Computed values

Rh6MnCr (P-6m2) / r²SCAN / Cr 3d orbital occupancy per atom: 4.9 / band center ε_3d − EF of occupied Cr states: -2.35 eV / Mn 3d orbital occupancy per atom: 5.5 / band center ε_3d − EF of occupied Mn states: -2.78 eV / Rh 4d orbital occupancy per atom: 8.2 / band center ε_4d − EF of occupied Rh states: -3.03 eV
Ga3SiCN3 (Pm) / r²SCAN shifted to the HSE06 gap / threshold energy for direct absorption of 1 per micrometer: 4.00 eV / computed optical absorption onset relative to Eg: 0.16 eV / threshold energy for direct absorption of 10 per micrometer: 5.11 eV / direct absorption coefficient at 589 nm: 0.00 per μm / maximum theoretical PV efficiency for a 0.5-micrometer-thick absorber (direct absorption only): 0.1 %
C6H12N2O3 (P-1) / r²SCAN+rVV10 / ⟨V_Bader⟩(C): 7.3 Å³ / ⟨V_Bader⟩(H): 4.9 Å³ / ⟨V_Bader⟩(O): 17.9 Å³ / ⟨V_Bader⟩(N): 13.6 Å³
BaUO2(PO4)F (P21/c) / r²SCAN / P 3p orbital occupancy per atom: 1.0 / occupied P 3p band center relative to the valence band maximum: -4.55 eV / O 2p orbital occupancy per atom: 4.8 / occupied O 2p band center relative to the valence band maximum: -2.30 eV / F 2p orbital occupancy per atom: 5.5 / occupied F 2p band center relative to the valence band maximum: -3.20 eV